Computed values

## C6H5BrN2 in P-1
HSE06+D3(BJ) results
remark: doubtful: the cell isn't fully relaxed
volume per atom: 12.3 Å3/atom

## Pt2Se10Sn2Ti in P3m1
vdW-DF2 results
volume per atom: 26.7 Å3/atom

## Ni7Ta in P-6m2
r²SCAN results
volume per atom: 11.2 Å3/atom

## MoSi4Ta2Ti in Pmm2, -0.5% uniaxial strain along [010]
PBEsol results
volume per atom: 15.1 Å3/atom